First-principles data

## O6RaSrTi2 (Pm-3m)
r2SCAN+rVV10 results
net magnetic moment: 0.00 μB/atom

## Cs2PbS3 (P-1)
DFT (r2SCAN) results
net magnetic moment: 0.00 μB/atom